Simulation summary

We ran a learned potential, harmonic, on a structure that the potential relaxed and DFT didn't on Pb3Ta2Nb2O13 (Cm) and found that its lowest optical phonon at Γ (negative if imaginary) by a learned potential is -95 cm⁻¹, its highest phonon at Γ without the LO shift by a learned potential is 900 cm⁻¹, its lowest phonon among the waves that double the cell (negative if imaginary) by a learned potential is -92 cm⁻¹, its most imaginary phonon (negative, or 0 if there is none) by a learned potential is -95 cm⁻¹ and its top of the phonon spectrum by a learned potential is 916 cm⁻¹.